DFT results

[rev-vdW-DF2//r2SCAN+rVV10] bare platinum(111), reaction pyridine → C5H4N* + H* (by C-H scission), cell footprint 1.07 nm² (remark: r2SCAN+rVV10 missed its lab check on barriers; its electronic state is in doubt): activation energy from the adsorbed state = 0.85 eV, transition-state energy referenced to the reactants at infinite separation = -0.76 eV
[LC-ωPBE-D3(BJ)/SMD//B3LYP-D4] oxidative attack of HO2⁻ on the Ge–H bond of the germanium model cluster GeH(GeH3)2-H in water, 3 additional explicit water molecules, 1 M etchant, single-step oxidation (remark: this method missed its lab check; B3LYP-D4 and ωB97M-V disagree, so the saddle may be misplaced; ωB97M-V's barriers for Ge and SiGe are far above those from measured etch rates): largest free energy barrier at 25 °C measured from the reactants or any preceding minimum = 157.7 kJ/mol, log10 k (Eyring, per bond, k in s⁻¹, 25 °C, 1 M etchant) = -14.8
[r2SCAN] baddeleyite-type hafnium(IV) oxide, substitutional Si on the Hf site complexed with substitutional Sn on the Hf site, in the q = 0 charge state: Bader atomic charge at a single Hf site (distance to defect centre: 4.1 Å) = 2.64 e, Bader atomic charge at a single O site (distance to defect centre: 4.2 Å) = -1.30 e, Bader atomic charge at a single Hf site (distance to defect centre: 5.2 Å) = 2.67 e
[ωB97M-V/SMD//B3LYP-D4] reaction of aqueous OH⁻ with the arsenic-doped oxide model cluster SiF3-OAs(OH)2 that breaks the Si–O bond, 3 additional explicit H₂O, etchant at 1 mol L⁻¹, associative reaction path (remark: this method missed its lab check): electronic energy ΔE of the prereaction complex referenced to the free reactants = -87.8 kJ/mol, ΔEel(separated reactants → TS1, Si–O formation + H transfer) = -77.6 kJ/mol, relative electronic energy of the first intermediate (adduct, separated reactants = 0) = -158.2 kJ/mol, electronic energy at the second saddle point (forming Si···O bond) with the separated reactants taken as zero = -118.6 kJ/mol, relative electronic energy of the second intermediate (adduct, separated reactants set to zero) = -134.5 kJ/mol, electronic energy change from the separate reactants to transition state 3 (3 hydrogen transfers) = -91.9 kJ/mol
[rev-vdW-DF2] CoAl(110) slab with Al/Co termination and a CH3O adsorbate layer, 0.91 nm² of surface per periodic cell (remark: the surface itself rearranges; at best metastable in rev-vdW-DF2): surface work function at 13.2 adsorbates/nm² = 3.11 eV, mean atoms-in-molecules (Bader) net charge per adsorbate at 13.2 per square nanometre = -0.83 e
[r2SCAN-D4//PBE0-D3(BJ)] gas-phase reaction SiCl2 → SiCl + Cl: reaction enthalpy ΔrH at T = 298 K = 433.2 kJ/mol
[rev-vdW-DF2] HiPr-amd adsorbed on Cu(111), HiPr-amd: N,N'-diisopropylacetamidine: closest N(ads)–Cu(surf) contact = 2.08 Å, longest C–C bond in the adsorbed species = 1.53 Å, d_max(C-N) within the adsorbate = 1.48 Å
[r2SCAN] Al_Hf substitution in the TiN(001)/amorphous HfO2/TiN(001) sandwich, in a-HfO2, 8.8 Å from the outermost atomic plane of the electrode at interface 2, coordinated by 6 O, 8.6×10¹³ cm⁻² (remark: one site in one model): charge state at the electrode Fermi level = -1 e, Bader charge transfer from defect to electrode, in electrons gained by the electrode = -0.43, charge state of the Al atom by Bader charge partitioning = 2.59 e, distance from the Al atom to its nearest bonded neighbour, O = 1.88 Å
[B2GP-PLYP-D3(BJ)//ωB97X-D3(BJ)] gas-phase dissociative electron attachment e⁻ + Ga(C5Me5) → Ga + C5Me5⁻ (remark: not checked against measurements): 0 K thermochemical limit for the reaction = 2.23 eV
[transition-state theory on r2SCAN+rVV10 with RPBE's prefactor] single Ni adatom at a B-type step on Ni(111) (remark: this method missed its lab check on barriers; only a scale, as the barrier is under 3 kT): intralayer hop rate per path on the terrace, 100 °C = 1.7e+11 s⁻¹, intralayer hop rate per path on the terrace, 250 °C = 3.6e+11 s⁻¹, intralayer hop rate per path on the terrace, 400 °C = 5.4e+11 s⁻¹
[ωB97X-D3(BJ)] oxidative addition Rh(CH2CHCH2)(CO)2(g) + H2(g) → RhH2(CH2CHCH2)(CO)2(g) (remark: a species has a lower, rearranged form): entropy change of the reaction at 298 K and 1 bar = -117.5 J/(mol K), ZPE correction to ΔH_rxn = 17.7 kJ/mol
[harmonic transition-state theory on r2SCAN+rVV10//rev-vdW-DF2] the reaction CpH* → (Cp)* + H* on Hf/N-terminated HfN(100) (remark: the same calculation in rev-vdW-DF2 missed its lab check on barriers; the program warned about an electronic state): log10(k1/s⁻¹), forward step, T = 200 °C = 5.3, log10(k1/s⁻¹), forward step, T = 300 °C = 6.8, log10(k1/s⁻¹), forward step, T = 400 °C = 7.9, log10 of the reverse rate coefficient in s⁻¹ per surface site at 300 °C, for unit coverages of the reacting species = -1.1, log10 of the reaction probability per gas-surface collision at 300 °C = 0.0
[r2SCAN] interstitial H in non-crystalline In-Zn oxide of metal ratio In:Zn = 1:5, mean over O sites coordinated by 1 In and 3 Zn (remark: a learned potential made the glass; not checked against measurements): ΔE relative to the O-site average, q = +1 = 0.04 eV
[r2SCAN-D4/SMD//B3LYP-D4] Si-N hydrolysis in Si(OH)3-N(SiH3)2 (SiN cluster model, aqueous, ethylenediamine-assisted), 3 additional explicit H₂O, etchant at 1 mol L⁻¹, associative reaction path (remark: this method missed its lab check; in ωB97M-V/SMD it lies below a neighboring minimum, so is no barrier from that side): Gibbs free energy of TS3 (Si-N bond cleavage and H transfer) relative to the separated reactants at 25 °C = 47.8 kJ/mol
[harmonic transition-state theory on r2SCAN+rVV10//rev-vdW-DF2] dissociation of adsorbed SiH3F into adsorbed SiH2F and H on Ir(211) (remark: the same calculation in rev-vdW-DF2 missed its lab check on barriers; a pose with a barely broken bond is lower; it probably has a faster way to split; no saddle was found on the path): log10 of the reverse rate coefficient in s⁻¹ per surface site at 300 °C, for unit coverages of the reacting species = -4.6
[transition-state theory on PBE0-D3(BJ)] gas-phase reaction B(OEt)3 + HF → BF(OEt)2 + EtOH (remark: not checked against measurements; the barrier from the reactants' complex may be much higher): log10 k_eff (s⁻¹) per molecule at 100 Pa co-reactant pressure and 200 °C = -4.7, log10 k_eff (s⁻¹) per molecule at 100 Pa co-reactant pressure and 300 °C = -3.4, log10 k_eff (s⁻¹) per molecule at 100 Pa co-reactant pressure and 400 °C = -2.5
[r2SCAN+rVV10] isolated W atom on defective free-standing ML 1H-WS2 (one V_S, upper S sublayer) (remark: not checked against measurements; from below, a trap on the path costs more to leave; assumes that the spin changes freely): Eb(top→bottom) through the sheet, referenced to the landing site = 4.12 eV, out-of-plane diffusion barrier across the sheet from the bottom side, from the landing site = 2.67 eV
[RPBE] interstitial N at the coincidence interface of Pnma NiSi(010) with Ta-terminated WC-type TaN(0001), 1.42 nm² of interface per solute atom, surface cell ratio 5:19, relative rotation 7.4°, residual TaN strain 3.5% / -3% (remark: not checked against measurements; an idealized interface, with no sites tried inside the TaN): segregation energy of the most favorable segregation site, with respect to an interstitial site in bulk NiSi (negative for binding) = -2.59 eV
[transition-state theory on r2SCAN+rVV10 (no better than guessing on published processes)] bare Si(100), with buckled dimers (p(2×2)) versus amorphous Si3N4 with 4.3 NH2 and 4.3 NH per nm², initial uptake of SnCl4 with no inhibitor, under 10 Pa of precursor (remark: this method missed its lab check on sticking probabilities; first steps on ideal surfaces, not a film's selectivity; one patch of a glass that a learned potential made; the slab has a lower form; this approach missed its lab check on selectivity; uptake on bare Si may be too high): number of orders of magnitude by which the uptake rate on bare Si exceeds that on Si3N4 at 250 °C = 0.0, number of orders of magnitude by which the uptake rate on bare Si exceeds that on Si3N4 at 400 °C = 0.0, number of orders of magnitude by which the uptake rate on bare Si exceeds that on Si3N4 at 550 °C = 0.2
[HSE06 ΔSCF] SiO2 on Si3N4, N atom (bonded to 3 Si at 1.67 to 1.84 Å; 1.8 Å from the defect's centre; 1.8 Å into the amorphous Si3N4 from the interface) at a Si dangling bond (backed by two N and one O) (charge 0; spin moment 1 μB; 0.7 Å into the amorphous Si3N4 from the interface) in a stack (remark: atoms' shifts narrowly missed their lab check; one small model of the interface; the mean of any spin-split line): N 1s core-level shift (CLS) referenced to the same atom in the defect-free cell = -0.04 eV
[LAK on r2SCAN geometries] amorphous InZnO_x (In/Zn = 1/1), O atom (bonded to 2 In and 2 Zn; 2.80 Å from the defect) at an O vacancy (charge 0; the missing O was bonded to 1 In and 3 Zn; nearest metals Zn at 1.4 Å, Zn at 1.8 Å, Zn at 1.9 Å, In at 2.3 Å and Zn at 3.0 Å) (remark: such values missed their lab check; a learned potential made the glass): ¹⁷O QCC (C_Q) = 2.47 MHz
[r2SCAN on HSE06 geometries] wurtzite GaN (space group P63mc), vacancy of N next to interstitial H, charge +1, spin 1/2, about Cs symmetry, nucleus: Ga with 1 H at 1.79 Å and 3 N at 1.90 to 1.91 Å, 3.46 Å from the atom with the most spin (remark: this charge is never the stable one): ⁶⁹Ga nuclear quadrupole coupling eQV_zz/h = 53.7 MHz, Voronoi spin population of the atom = 0.015 electrons
[r2SCAN+rVV10] one He atom on free-standing graphene with a six-atom hole (one ring) whose 6 rim atoms each carry one H, in the van der Waals well: distance to the membrane center plane = 2.15 Å, lateral distance from the defect center = 0.03 Å, Bader net charge Q_He = 0.00 e, distance from the guest He to the nearest H atom in the sheet = 2.80 Å, maximum displacement of the membrane atoms = 0.01 Å, net spin magnetic moment μs = 0.00 Bohr magnetons
[ωB97M-V//ωB97X-D3(BJ)] gaseous InMe2(SMe), name: (methanethiolato)dimethylindium: positive-ion energy change on relaxing from the neutral's geometry = -0.52 eV